Relaxed structures from a DFT study of the reaction SiCl4* → SiCl3* + Cl* on Si-terminated IrSi(011) (axes b < a < c) precovered with 7.6 Cl per nm²

They can include metastable forms and reference structures, such as a clean host or a free molecule. Learned potentials proposed many of the starting structures, and made any amorphous part.

A slab (Cl12Ir48Si48), relaxed in rev-vdW-DF2 with the first 48 atoms held:
108
Lattice="13.176 0 0 -5.5698 11.9409 0 0 0 25" pbc="T T F"
Si 6.923 2.416 6
Si -0.296 2.818 6
Si 2.237 5.401 6
Si 8.194 5.803 6
Si -2.449 8.386 6
Si 3.507 8.788 6
Si 6.04 11.371 6
Si -1.179 11.774 6
Ir 0.398 0.6 6.788
Ir 4.62 2.107 6.788
Ir 8.888 3.585 6.788
Ir -0.066 5.092 6.788
Ir 4.201 6.571 6.788
Ir 8.423 8.078 6.788
Ir -0.485 9.556 6.788
Ir 3.737 11.063 6.788
Ir 6.696 0.194 7.05
Ir 10.963 1.672 7.05
Ir 2.009 3.179 7.05
Ir 6.277 4.657 7.05
Ir -2.677 6.164 7.05
Ir 1.59 7.643 7.05
Ir 5.812 9.15 7.05
Ir -3.096 10.628 7.05
Si 2.703 0.961 7.837
Si 8.66 1.364 7.837
Si 11.193 3.947 7.837
Si 3.973 4.349 7.837
Si 6.506 6.932 7.837
Si -0.713 7.334 7.837
Si 1.82 9.917 7.837
Si 7.777 10.319 7.837
Si 12.434 0.724 8.916
Si 5.215 1.126 8.916
Si 7.747 3.709 8.916
Si 0.528 4.111 8.916
Si 3.061 6.694 8.916
Si 9.018 7.096 8.916
Si -1.625 9.68 8.916
Si 4.331 10.082 8.916
Ir 10.131 0.415 9.704
Ir 1.222 1.894 9.704
Ir 5.444 3.401 9.704
Ir 9.712 4.879 9.704
Ir 0.758 6.386 9.704
Ir 5.025 7.864 9.704
Ir -3.929 9.371 9.704
Ir 0.339 10.849 9.704
Ir -1.367 2.967 9.884
Ir 2.831 4.488 9.878
Ir 7.117 5.97 9.943
Ir -1.857 7.482 9.895
Ir 2.422 8.949 9.891
Ir 6.642 10.46 9.947
Ir 7.53 1.512 10.005
Ir -2.244 11.935 9.97
Si 3.517 2.274 10.731
Si 9.537 2.667 10.717
Si -1.2 5.274 10.721
Si 4.817 5.635 10.729
Si 7.314 8.256 10.749
Si 0.109 8.621 10.74
Si 2.626 11.223 10.777
Si -4.522 11.599 10.75
Si 6.069 2.465 11.835
Si 0.108 2.091 11.907
Si 8.668 5.122 11.878
Si 1.403 5.485 11.898
Si 3.908 8.076 11.851
Si -3.255 8.477 11.876
Si -0.716 11.04 11.853
Si 5.211 11.491 11.871
Ir 2.133 3.254 12.438
Ir 10.966 1.86 12.505
Ir 6.321 4.774 12.524
Ir 1.607 7.804 12.466
Ir -2.502 6.281 12.563
Ir 5.894 9.246 12.561
Ir -3.029 10.761 12.633
Ir 6.776 0.277 12.669
Ir -0.513 4.306 12.708
Ir 3.687 5.845 12.737
Ir 7.487 11.786 12.725
Ir 8.364 2.843 12.77
Ir 7.983 7.32 12.752
Ir 3.29 10.327 12.839
Ir 4.155 1.375 12.859
Ir -0.924 8.831 12.894
Si 1.807 1.069 13.617
Si 4.203 3.655 13.649
Si 10.399 4.016 13.603
Si -0.257 6.568 13.622
Si 5.689 6.913 13.604
Si 8.121 9.575 13.631
Si 9.115 0.69 13.657
Si 1.101 9.859 13.736
Cl 7.116 3.778 14.649
Cl 4.681 9.558 14.702
Cl -2.197 9.759 14.744
Cl 5.516 0.63 14.757
Cl 0.124 6.354 15.642
Cl 9.281 0.718 15.716
Cl 1.516 1.265 15.653
Cl 3.996 3.837 15.695
Cl 10.364 4.203 15.659
Cl 5.908 6.785 15.66
Cl 7.943 9.714 15.69
Cl 1.205 9.768 15.799
